Simulation summary

Crystal, Space group, Case, Method, Remark, Defect formation energy [eV]
cubic nickel digermanide, "Fm-3m, #225", "neutral Ge vacancy, Ge-rich limit, 24-atom supercell", PET-OMat-S (machine-learned potential), -, 0.95
cubic AlPdTiZn, "F-43m, #216", "neutral Al vacancy, vs. pure elements, 32 atoms/cell", hybrid DFT (HSE06), doubtful: it includes the strain energy of another functional's geometry, 1.40
trigonal S3Se2TeZn6, "P3m1, #156", "neutral S vacancy (site 3 of 3), vs. pure elements, 36 atoms/cell", MACE-MPA-0 (machine-learned potential), -, 3.59
triclinic Al4In2PSb5, "P1, #1", "neutral In vacancy (next to 1 P and 3 Sb), vs. pure elements, 24 atoms/cell", vdW-DF-cx, doubtful: it includes the strain energy of another functional's geometry, 2.23
tetragonal CoLa5Sn, "P4/mmm, #123", "neutral antisite Sn on the Co sublattice, vs. pure elements, 28 atoms/cell", DFT (r2SCAN), -, -1.81
orthorhombic B2CoMn, "Pmc21, #26", "neutral B vacancy (site 1 of 2), vs. pure elements, 32 atoms/cell", DFT (r2SCAN), -, 0.87
monoclinic AgGe2Sr2, "C2/m, #12", "neutral Ag vacancy, vs. pure elements, 30 atoms/cell", PET-OMAD-S (machine-learned potential), -, 0.96
LaPd6Cu6, C2/m, "neutral Pd vacancy (site 2 of 3), 26-atom cell, from the pure elements", r2SCAN+SOC, doubtful: it includes the strain energy of another functional's geometry, 1.45